Calculated properties

Q: What does GGA-PBEsol give for Zr$_{2}$AgAl [I4/mmm, No. 139]?
A: The volume is 19 Å3/atom.

Task: estimate the N12 result for the $\mathrm{Vac_{Ni}}$ (q = 0) defect in HfNi$_{4}$Au [F$\bar{4}$3m, No. 216] (24-atom supercell, elemental reference states).
Answer: formation energy E$_{f}$ 1.7 eV

Task: estimate the GGA-PBEsol result for the $\mathrm{Cu_{Mg}}$ defect in hexagonal magnesium diboride (doped with 6.25% copper).
Answer: density of states N(E) averaged over approximately E$_{F}$ ± 0.4 eV 0.233 states/eV per atom

Q: What does GGA-PBEsol give for the $\mathrm{N_{O}}$ defect (site 1 of 3) in gamma-trititanium pentaoxide (sublattice concentration 1/20)?
A: The substitution energy E$_{sub}$ is 2.3 eV.